Crystal	Case	Theory	Remark	Quadrupole coupling C_Q of ¹⁷O [MHz]	Field-gradient asymmetry η
InGaZnO₄ in the amorphous state	O atom (bonded to 3 In and 1 Ga; 3.44 Å from the defect) at an O vacancy holding one H (charge +1; as H on metal; the missing O was bonded to 1 In, 1 Ga and 1 Zn; nearest metals Zn at 2.0 Å, Ga at 2.0 Å, In at 2.5 Å, Ga at 2.7 Å and Ga at 3.1 Å)	r2SCAN	such values missed their lab check; a learned potential made the glass; the sign means little, as η is near 1	-2.30	0.92